Sc2Ni2Sb (P4/mbm) by r²SCAN → net magnetic moment 0.00 μB/atom
SiB4S4 (I-4) by r²SCAN → net magnetic moment 0.00 μB/atom
CdAl2Se4 (Fd-3m) by r2SCAN+rVV10 → net magnetic moment 0.00 μB/atom
Dy2MgGe2 (P4/mbm) by r²SCAN (remark: 4f moments left out) → net magnetic moment 0.00 μB/atom